DFT results

r2SCAN gives V2OF5 (C2, #5) ((001) in-plane biaxial strain of -2.4%) a magnetization M of 0.38 μ_B/atom.
LDA gives MgMnNi2N (P4/mmm, #123) a magnetization M of 0.23 μ_B/atom.
PBEsol+D3(BJ) predicts that SrCuTeO6 (P-31m, #162) has a magnetization M of 0.06 μ_B/atom.
PBEsol gives FeCoPt (P63/mmc) (at 4.5 GPa) a magnetization M of 1.61 μ_B/atom.